Computed values

When SiH3SiHSiH3 adsorbed on CsCl-type RuSi(110), Ru/Si termination, Si precoverage 14.4 nm⁻² (cell cross-section 0.97 nm^2) is calculated with optB88-vdW//rev-vdW-DF2 (remark: the same calculation in rev-vdW-DF2 missed its lab check on clean surfaces; the surface itself rearranges; a bond is so stretched that an adsorbate may be little more than its pieces; an adsorbed state may be short-lived; the clean surface was searched harder than the layer), the ΔE_ads relative to the clean surface (positive = weaker adsorption) is 1.80 eV.

When Si2Cl6* on Co/Si-terminated CoSi(100) precovered with 3.4 PF3/nm² (cell cross-section 1.17 nm^2) is calculated with RPBE//rev-vdW-DF2 (remark: the same calculation in rev-vdW-DF2 missed its lab check on clean surfaces; an adsorbed state may be short-lived), the ΔE_ads relative to the clean surface (positive = weaker adsorption) is 0.99 eV.